compound; space group; functional; result
Nb2V; I4/mmm, tetragonal; HISS; calculated band gap 0.00 eV
Ta2Zr; Fd-3m, cubic; DFT-PBEsol; volume 19.6 Å³/atom